Calculated properties

MACE-MPA-0 (machine-learned potential) run on GaSiGe2 in P1, P1 chemical order, 50% hetero-pairs finished: mean atomic volume = 18.4 Å³/atom
GGA-PBEsol run on KRbS3 in Cmc21, uniaxially strained by +3% along [001] finished: mean atomic volume = 28.0 Å³/atom